First-principles data

When a (1 1 1)-oriented surface of fcc Ba (10.7 Å slab) is calculated with DFT-PBEsol (remark: doubtful), the density of states within about 0.2 eV of the Fermi energy is 1.931 states/eV per atom.